Computed values

At the r2SCAN level, CsC6 (P63/mmc) shows a volume of 13.6 Å³/atom.
At the r2SCAN level, CoYP (I41md) shows a wavelength (dip in reflectance) of 400 nm and a reflectance (dip in reflectance) of 23 %.